First-principles data

PdMgSrBa (space group R3m, #160), neutral H at an interstitial site, supercell size: 28 atoms, reference: pure elements by PET-MAD-S 1.6 (machine-learned potential) -> formation enthalpy -0.57 eV